First-principles data

Within r2SCAN+rVV10, a slab model of the monoclinic Hf0.5Zr0.5O2 (011) surface (P21/c, free-standing, 8 cation layers) (Hf and Zr occupying alternate planes, 2×1 surface unit cell, adsorbate-free) (remark: not checked against measurements) is found to have an effective coordination number in cation layer 1 from the surface, averaged over both faces of 5.25, an effective coordination number in cation layer 2 from the surface, averaged over both faces of 6.45, an effective coordination number in cation layer 3 from the surface, averaged over both faces of 6.8 and an effective coordination number in cation layer 4 from the surface, averaged over both faces of 6.8.
Within r2SCAN+rVV10, an isolated slab with 8 metal-atom layers built from bulk ferroelectric Pca21 HfO2 in the (001) orientation (c-axis polarization, 26 Å² cell, 2 H2O added to each surface, 1 H⁺ relocated from the positively poled to the negatively poled surface) (remark: not checked against measurements) is found to have an effective coordination number (ECoN) of cation layer 1 from the positive polar face of 6.8, an effective coordination number (ECoN) of cation layer 2 from the positive polar face of 6.8, an effective coordination number (ECoN) of cation layer 3 from the positive polar face of 6.8, an effective coordination number (ECoN) of cation layer 4 from the positive polar face of 6.8, an effective coordination number (ECoN) of cation layer 5 from the positive polar face of 6.8 and an effective coordination number (ECoN) of cation layer 6 from the positive polar face of 6.8.
Within r2SCAN+rVV10, an isolated slab with 8 metal-atom layers built from bulk ferroelectric Pca21 ZrO2 in the (011) orientation (polar axis ∥ c, surface O-to-F exchange (2 F per O) at a coverage of 3 exchanged O per 38 Å² on each face) (remark: not checked against measurements) is found to have an effective coordination number (ECoN) of cation layer 1 from the positive polar face of 5.7, an effective coordination number (ECoN) of cation layer 2 from the positive polar face of 6.9, an effective coordination number (ECoN) of cation layer 3 from the positive polar face of 6.2, an effective coordination number (ECoN) of cation layer 4 from the positive polar face of 6.3, an effective coordination number (ECoN) of cation layer 5 from the positive polar face of 6.4 and an effective coordination number (ECoN) of cation layer 6 from the positive polar face of 6.3.